Crystal	Case	Theory	Remark	Soft-mode fraction of the ionic dielectric constant along c
Si-doped rutile TiO2 (3 Si replacing Ti in 8 formula units)	one quasi-random cell, stress-free, space group P-1, the ideal rutile cell's axes a ≤ b	r2SCAN+rVV10	this method missed its lab check; functionals give different space groups; undoped rutile TiO2 comes out much too soft	0.13
bismuth-doped TiO2 anatase with interstitial hydrogen (1 Bi in place of Ti and 1 H_int in 8 formula units)	space group P1, fully optimized lattice, most stable atomic arrangement found, axes referred to ideal anatase with a ≤ b	r2SCAN+rVV10	this method missed its lab check; the cell is polar, so this may be a frozen ferroelectric's response	0.13